Computed values

compound; space group; method; calculated minimum direct band gap [eV]
TiSn₂SSe₅; P3m1, trigonal; r²SCAN+rVV10; 0.611